Relaxed structures from a DFT study of the ligand transfer F* + SiCl3(CH3) → Cl* + SiFCl2(CH3), which hands Cl to a top Al atom (originally bonded to 4 F and 2 O) on amorphous AlOF

They can include metastable forms and reference structures, such as a clean host or a free molecule. Learned potentials proposed many of the starting structures, and made any amorphous part.

A slab (Al36CCl3F36H3O36Si), relaxed in r2SCAN+rVV10 with the first 50 atoms held:
116
Lattice="11.8 0 0 0 11.8 0 0 0 27.5" pbc="T T F"
F 10.697 7.894 6
F 9.956 0.698 6.312
F 0.081 10.541 6.388
F 7.578 2.884 6.626
F 10.168 3.12 6.922
Al 11.182 9.065 7.038
F 0.736 4.896 7.112
F 4.406 11.67 7.09
F 0.494 1.266 7.216
F 5.581 4.692 7.21
Al 8.903 1.732 7.39
Al 10.992 11.716 7.613
F 3.149 5.864 7.743
O 7.801 0.434 7.751
O 10.007 10.14 7.834
Al 11.315 3.894 7.93
F 7.989 8.231 7.868
F 2.638 10.022 7.952
Al 6.657 3.512 8.078
O 0.449 8.503 8.326
O 5.63 2.116 8.474
Al 1.987 4.706 8.517
Al 3.735 11.307 8.586
O 10.121 1.186 8.706
Al 4.669 5.369 8.722
Al 6.506 0.613 8.793
F 8.25 3.054 8.789
O 0.904 3.211 8.783
F 10.396 4.955 8.819
Al 1.187 1.349 8.881
O 0.516 11.398 8.9
O 2.969 1.115 9.017
O 3.532 3.892 8.958
O 5.281 7.063 9.12
Al 8.951 9.459 9.069
Al 6.886 7.761 9.151
Al 1.305 9.852 9.228
F 1.041 6.029 9.378
O 5.343 11.234 9.398
Al 4.187 2.355 9.492
O 6.14 4.533 9.494
Al 11.675 7.544 9.806
O 9.956 8.141 9.762
O 7.263 9.385 9.835
O 7.86 6.577 10.014
F 2.766 10.49 10.148
Al 9.255 0.782 10.188
F 3.42 5.972 10.242
F 9.342 10.8 10.253
O 7.462 0.971 10.381
F 0.794 1.442 10.615
O 0.779 8.869 10.695
Al 5.93 10.286 10.814
Al 6.999 5.26 10.9
Al 4.437 7.227 10.888
O 4.874 8.913 10.989
O 4.967 2.037 11.084
O 11.001 6.382 11.148
Al 9.281 7.07 11.09
Al 6.729 2.132 11.527
F 2.411 3.41 11.526
O 10.004 1.226 11.64
O 7.49 3.703 11.732
O 5.569 6.058 11.676
F 11.771 3.5 11.756
O 4.716 11.155 11.993
F 2.638 1.073 12.205
Al 1.111 2.155 12.168
Al 11.632 5.19 12.248
O 3.226 7.784 12.233
O 8.23 5.962 12.304
Al 3.752 9.604 12.281
Al 0.673 9.361 12.362
F 6.917 9.889 12.374
O 9.278 8.171 12.536
Al 4.562 1.04 12.616
O 11.014 10.25 12.795
O 2.125 10.253 12.843
Al 10.589 0.216 12.868
O 1.432 5.41 12.926
O 6.408 1.259 13.061
Al 2.837 4.141 13.118
O 0.433 0.84 13.209
F 10.28 4.755 13.237
F 0.714 7.87 13.233
Al 8.319 4.434 13.29
F 4.102 2.885 13.353
Al 5.434 5.986 13.418
Al 2.382 6.85 13.479
Al 9.444 9.659 13.552
O 3.772 5.525 13.684
Al 8.16 7.258 13.679
O 9.049 11.463 13.722
F 1.634 2.985 13.752
Al 1.942 11.752 13.804
F 6.519 4.72 13.939
O 6.333 7.429 13.86
F 4.667 9.364 13.866
F 8.614 2.952 14.04
Al 6.434 9.25 14.006
F 3.656 0.451 14.148
Al 7.525 0.519 14.235
O 8.124 8.915 14.514
F 8.607 5.9 14.694
F 6.484 10.904 14.674
F 2.461 7.437 15.032
F 1.478 11.375 15.353
Cl 10.932 9.103 15.599
F 7.696 1.133 15.756
H 9.808 0.599 16.345
H 11.582 0.389 16.586
C 10.589 0.212 17.002
Si 10.367 10.226 17.306
Cl 8.452 9.728 17.737
H 10.501 0.731 17.96
Cl 11.595 9.515 18.751

A slab (Al36CCl3F36H3O36Si), relaxed in r2SCAN+rVV10 with the first 50 atoms held:
116
Lattice="11.8 0 0 0 11.8 0 0 0 27.5" pbc="T T F"
F 10.697 7.894 6
F 9.956 0.698 6.312
F 0.081 10.541 6.388
F 7.578 2.884 6.626
F 10.168 3.12 6.922
Al 11.182 9.065 7.038
F 0.736 4.896 7.112
F 4.406 11.67 7.09
F 0.494 1.266 7.216
F 5.581 4.692 7.21
Al 8.903 1.732 7.39
Al 10.992 11.716 7.613
F 3.149 5.864 7.743
O 7.801 0.434 7.751
O 10.007 10.14 7.834
Al 11.315 3.894 7.93
F 7.989 8.231 7.868
F 2.638 10.022 7.952
Al 6.657 3.512 8.078
O 0.449 8.503 8.326
O 5.63 2.116 8.474
Al 1.987 4.706 8.517
Al 3.735 11.307 8.586
O 10.121 1.186 8.706
Al 4.669 5.369 8.722
Al 6.506 0.613 8.793
F 8.25 3.054 8.789
O 0.904 3.211 8.783
F 10.396 4.955 8.819
Al 1.187 1.349 8.881
O 0.516 11.398 8.9
O 2.969 1.115 9.017
O 3.532 3.892 8.958
O 5.281 7.063 9.12
Al 8.951 9.459 9.069
Al 6.886 7.761 9.151
Al 1.305 9.852 9.228
F 1.041 6.029 9.378
O 5.343 11.234 9.398
Al 4.187 2.355 9.492
O 6.14 4.533 9.494
Al 11.675 7.544 9.806
O 9.956 8.141 9.762
O 7.263 9.385 9.835
O 7.86 6.577 10.014
F 2.766 10.49 10.148
Al 9.255 0.782 10.188
F 3.42 5.972 10.242
F 9.342 10.8 10.253
O 7.462 0.971 10.381
F 0.792 1.442 10.613
O 0.777 8.871 10.694
Al 5.931 10.287 10.815
Al 7 5.26 10.898
Al 4.439 7.227 10.888
O 4.876 8.914 10.991
O 4.967 2.037 11.083
Al 9.279 7.071 11.091
O 11 6.384 11.153
Al 6.726 2.131 11.527
F 2.418 3.416 11.523
O 10.004 1.217 11.643
O 7.489 3.701 11.727
O 5.571 6.058 11.676
F 11.78 3.497 11.753
O 4.72 11.154 11.997
F 2.649 1.078 12.187
Al 1.123 2.15 12.165
Al 11.634 5.185 12.246
O 3.231 7.782 12.235
O 8.233 5.959 12.303
Al 3.754 9.604 12.283
Al 0.677 9.361 12.361
F 6.923 9.886 12.376
O 9.26 8.177 12.536
Al 4.552 1.04 12.614
O 11.019 10.244 12.814
O 2.128 10.252 12.842
Al 10.592 0.215 12.877
O 1.433 5.408 12.927
O 6.404 1.259 13.059
Al 2.84 4.139 13.118
O 0.44 0.837 13.203
F 10.278 4.739 13.229
F 0.723 7.866 13.221
Al 8.323 4.425 13.283
F 4.105 2.884 13.354
Al 5.437 5.986 13.417
Al 2.385 6.847 13.478
Al 9.445 9.657 13.56
F 1.639 2.982 13.749
O 3.774 5.525 13.684
Al 8.162 7.251 13.684
O 9.051 11.463 13.73
Al 1.926 11.737 13.825
F 6.521 4.718 13.937
O 6.339 7.429 13.862
F 4.672 9.365 13.871
F 8.604 2.934 14.026
Al 6.438 9.251 14.002
F 3.634 0.451 14.15
Al 7.534 0.54 14.235
O 8.127 8.914 14.537
F 8.612 5.886 14.689
F 6.498 10.905 14.676
F 2.456 7.432 15.034
F 1.433 11.334 15.353
Cl 10.965 9 15.545
F 7.656 1.151 15.762
H 8.128 10.613 16.772
H 9.566 11.516 17.266
Si 9.945 9.107 17.389
C 8.955 10.638 17.479
Cl 8.83 7.424 17.566
H 8.545 10.738 18.486
Cl 11.444 9.064 18.75

A slab (Al36CCl3F36H3O36Si), relaxed in r2SCAN+rVV10 with the first 50 atoms held:
116
Lattice="11.8 0 0 0 11.8 0 0 0 27.5" pbc="T T F"
F 10.697 7.894 6
F 9.956 0.698 6.312
F 0.081 10.541 6.388
F 7.578 2.884 6.626
F 10.168 3.12 6.922
Al 11.182 9.065 7.038
F 0.736 4.896 7.112
F 4.406 11.67 7.09
F 0.494 1.266 7.216
F 5.581 4.692 7.21
Al 8.903 1.732 7.39
Al 10.992 11.716 7.613
F 3.149 5.864 7.743
O 7.801 0.434 7.751
O 10.007 10.14 7.834
Al 11.315 3.894 7.93
F 7.989 8.231 7.868
F 2.638 10.022 7.952
Al 6.657 3.512 8.078
O 0.449 8.503 8.326
O 5.63 2.116 8.474
Al 1.987 4.706 8.517
Al 3.735 11.307 8.586
O 10.121 1.186 8.706
Al 4.669 5.369 8.722
Al 6.506 0.613 8.793
F 8.25 3.054 8.789
O 0.904 3.211 8.783
F 10.396 4.955 8.819
Al 1.187 1.349 8.881
O 0.516 11.398 8.9
O 2.969 1.115 9.017
O 3.532 3.892 8.958
O 5.281 7.063 9.12
Al 8.951 9.459 9.069
Al 6.886 7.761 9.151
Al 1.305 9.852 9.228
F 1.041 6.029 9.378
O 5.343 11.234 9.398
Al 4.187 2.355 9.492
O 6.14 4.533 9.494
Al 11.675 7.544 9.806
O 9.956 8.141 9.762
O 7.263 9.385 9.835
O 7.86 6.577 10.014
F 2.766 10.49 10.148
Al 9.255 0.782 10.188
F 3.42 5.972 10.242
F 9.342 10.8 10.253
O 7.462 0.971 10.381
F 0.802 1.441 10.616
O 0.772 8.875 10.7
Al 5.932 10.286 10.815
Al 6.997 5.26 10.9
Al 4.438 7.228 10.887
O 4.878 8.913 10.991
O 4.967 2.035 11.084
Al 9.279 7.063 11.08
O 11.001 6.383 11.152
Al 6.727 2.129 11.528
F 2.419 3.411 11.525
O 10.016 1.225 11.635
O 7.487 3.7 11.726
O 5.568 6.059 11.678
F 11.783 3.5 11.751
O 4.722 11.152 11.994
F 2.645 1.076 12.208
Al 1.118 2.153 12.169
Al 11.632 5.187 12.25
O 3.23 7.785 12.234
O 8.232 5.956 12.301
Al 3.756 9.604 12.285
Al 0.671 9.365 12.371
F 6.929 9.883 12.379
O 9.251 8.177 12.507
Al 4.566 1.038 12.617
O 11.005 10.247 12.814
O 2.127 10.255 12.849
Al 10.59 0.225 12.878
O 1.436 5.412 12.921
O 6.405 1.259 13.061
Al 2.841 4.144 13.117
O 0.439 0.838 13.209
F 10.266 4.727 13.213
F 0.729 7.867 13.229
Al 8.315 4.421 13.282
F 4.106 2.896 13.354
Al 5.434 5.989 13.42
Al 2.381 6.855 13.477
Al 9.401 9.674 13.494
O 3.768 5.535 13.695
Al 8.164 7.25 13.673
O 9.033 11.472 13.699
F 1.635 2.99 13.75
Al 1.948 11.756 13.815
F 6.511 4.715 13.932
O 6.341 7.43 13.865
F 4.678 9.363 13.87
F 8.6 2.932 14.024
Al 6.448 9.25 14.014
F 3.668 0.455 14.146
Al 7.527 0.54 14.251
O 8.15 8.906 14.522
F 8.59 5.886 14.687
F 6.5 10.9 14.677
F 2.488 7.478 15.026
F 1.507 11.388 15.367
Cl 11.063 9.313 15.666
F 7.653 1.158 15.769
Cl 11.493 5.997 15.873
Si 11.325 7.706 16.965
H 1.874 8.129 17.25
C 1.031 8.056 17.939
Cl 9.635 7.574 18.081
H 0.92 8.995 18.482
H 1.211 7.249 18.65
